{"formula": "scheelite-type AgTcO₄", "sg": "I4₁/a, no. 88", "xc": "derived from a search for surface states (r2SCAN)", "remark": "may differ on a face or cut of like energy", "surface-to-bulk band gap ratio (semilocal DFT) [%]": 96}